| formula | system | functional | remark | Zn 2p ΔBE (initial state, defective minus perfect crystal, 10-atom average at 3.3 Å from the defect center) [eV] | initial-state Zn 2p core-level shift ΔEB with respect to the perfect crystal for the atom at 5.2 Å from the defect centre [eV] |
|---|---|---|---|---|---|
| ZnO | Cd-for-Zn substitution (CdZn), defect charge of 0 | r2SCAN | such values missed their lab check, which had only other elements | -0.01 | 0.06 |